{"formula": "RbGeBrI2", "sg": "#8", "xc": "DFT (PBEsol)", "remark": "without LO-TO splitting", "ω_max(Γ) [cm^-1]": 161}
{"formula": "AgBiF4", "sg": "Cmmm", "xc": "DFT (PBEsol)", "remark": "doubtful", "hole conductivity effective mass (directional harmonic mean) [m0]": 3.567}